r2SCAN gives rhombohedral IrRh2Y (R-3m) a lightness (L*) of 83, a CIELAB a* of 3, a CIE 1976 b* coordinate of 2 and a CIELAB chroma C* of 3.

r2SCAN gives Hf4Zn3Ga (Pmmm) a lightness (L*) of 77, a CIELAB a* of 1, a CIE 1976 b* coordinate of 1 and a CIELAB chroma C* of 1.

r2SCAN gives orthorhombic GaCa2Ge3 (Fmmm) a lightness (L*) of 73, a CIELAB a* of -1, a CIE 1976 b* coordinate of -5 and a CIELAB chroma C* of 5.

r2SCAN gives tetragonal Ga5Zn3Ba2 (P-4m2) a lightness (L*) of 81, a CIELAB a* of 0.00, a CIE 1976 b* coordinate of 2 and a CIELAB chroma C* of 2.

r2SCAN predicts that tetragonal Pt2Rh4Sc2B (I4/mmm) has a lightness (L*) of 80, a CIELAB a* of -1, a CIE 1976 b* coordinate of -2 and a CIELAB chroma C* of 2.

r2SCAN gives rhombohedral Mo3N2 (R-3m) a lightness (L*) of 76, a CIELAB a* of -1, a CIE 1976 b* coordinate of 2 and a CIELAB chroma C* of 3.

r2SCAN predicts that Sr2MgCu6Zn (C2/m) has a lightness (L*) of 87, a CIELAB a* of -2, a CIE 1976 b* coordinate of 12 and a CIELAB chroma C* of 12.

r2SCAN predicts that hexagonal Zn6Ag2Pd (P-62m) has a lightness (L*) of 85, a CIELAB a* of 6, a CIE 1976 b* coordinate of 3 and a CIELAB chroma C* of 7.

r2SCAN gives orthorhombic SnZn2PdSr (Imm2) a lightness (L*) of 84, a CIELAB a* of -3, a CIE 1976 b* coordinate of 4 and a CIELAB chroma C* of 5.

r2SCAN predicts that tetragonal Ag4YSr3 (P4/mmm) has a lightness (L*) of 70, a CIELAB a* of -7, a CIE 1976 b* coordinate of -4 and a CIELAB chroma C* of 8.

r2SCAN predicts that BaMgGa2Si (Imm2) has a lightness (L*) of 77, a CIELAB a* of 1, a CIE 1976 b* coordinate of -6 and a CIELAB chroma C* of 6.

r2SCAN gives tetragonal Pt8Cr2P (P4/mmm) a lightness (L*) of 82, a CIELAB a* of 2, a CIE 1976 b* coordinate of -2 and a CIELAB chroma C* of 3.

r2SCAN predicts that tetragonal In2PdSrGe (I4mm) has a lightness (L*) of 82, a CIELAB a* of -4, a CIE 1976 b* coordinate of 0.00 and a CIELAB chroma C* of 4.

r2SCAN predicts that tetragonal Sn4Au3CuSr2 (P-4m2) has a lightness (L*) of 73, a CIELAB a* of 2, a CIE 1976 b* coordinate of -1 and a CIELAB chroma C* of 2.

r2SCAN gives orthorhombic Au5Pd2Ca (Pbam) a lightness (L*) of 79, a CIELAB a* of 1, a CIE 1976 b* coordinate of 6 and a CIELAB chroma C* of 6.

r2SCAN+rVV10 gives Nb2Se (P4/nmm) a lightness (L*) of 76, a CIELAB a* of 1, a CIE 1976 b* coordinate of 5 and a CIELAB chroma C* of 5.

r2SCAN+rVV10 gives Pt3GaO8 (R-3m) a lightness (L*) of 52, a CIELAB a* of -1, a CIE 1976 b* coordinate of -7 and a CIELAB chroma C* of 7.

r2SCAN predicts that tetragonal Ga5CoSm (P4/mmm) has a lightness (L*) of 79, a CIELAB a* of -1, a CIE 1976 b* coordinate of -5 and a CIELAB chroma C* of 5.

r2SCAN gives monoclinic In2Au4La3 (C2/m) a lightness (L*) of 78, a CIELAB a* of 0.00, a CIE 1976 b* coordinate of 8 and a CIELAB chroma C* of 8.

r2SCAN gives Pd4AuIn3 (P4/mmm) a lightness (L*) of 74, a CIELAB a* of 13, a CIE 1976 b* coordinate of 9 and a CIELAB chroma C* of 15.

r2SCAN gives tetragonal SnNi3La2Ge4 (P-4m2) a lightness (L*) of 76, a CIELAB a* of 1, a CIE 1976 b* coordinate of 2 and a CIELAB chroma C* of 3.

r2SCAN predicts that rhombohedral Rh7La2 (R-3m) has a lightness (L*) of 84, a CIELAB a* of 1, a CIE 1976 b* coordinate of 3 and a CIELAB chroma C* of 3.

r2SCAN predicts that tetragonal Sn4PtNi3Ca2 (P-4m2) has a lightness (L*) of 78, a CIELAB a* of 3, a CIE 1976 b* coordinate of 10 and a CIELAB chroma C* of 11.

r2SCAN predicts that ZrTiCoPd (P4mm) has a lightness (L*) of 76, a CIELAB a* of 4, a CIE 1976 b* coordinate of 2 and a CIELAB chroma C* of 5.

r2SCAN+rVV10 gives tetragonal Cu3La4Sb8 (P-4m2) a lightness (L*) of 72, a CIELAB a* of -1, a CIE 1976 b* coordinate of -2 and a CIELAB chroma C* of 2.

r2SCAN gives rhombohedral Sn2NiSr (R-3m) a lightness (L*) of 68, a CIELAB a* of 6, a CIE 1976 b* coordinate of -2 and a CIELAB chroma C* of 6.

r2SCAN gives hexagonal Au2Pd3Ca (P6/mmm) a lightness (L*) of 82, a CIELAB a* of 0.00, a CIE 1976 b* coordinate of 5 and a CIELAB chroma C* of 5.

r2SCAN predicts that orthorhombic AlMg4Ba (Pmma) has a lightness (L*) of 87, a CIELAB a* of -1, a CIE 1976 b* coordinate of -2 and a CIELAB chroma C* of 2.

r2SCAN gives orthorhombic Ga5Zn6Ag (Pmmm) a lightness (L*) of 91, a CIELAB a* of 0.00, a CIE 1976 b* coordinate of 0.00 and a CIELAB chroma C* of 0.00.

r2SCAN gives monoclinic In2Mg4Sr3 (C2/m) a lightness (L*) of 79, a CIELAB a* of 7, a CIE 1976 b* coordinate of 7 and a CIELAB chroma C* of 10.

r2SCAN predicts that orthorhombic Pd4Ca3P4 (Immm) has a lightness (L*) of 68, a CIELAB a* of 4, a CIE 1976 b* coordinate of 2 and a CIELAB chroma C* of 5.

r2SCAN gives Pd2GaAl4 (R-3m) a lightness (L*) of 81, a CIELAB a* of 11, a CIE 1976 b* coordinate of 4 and a CIELAB chroma C* of 11.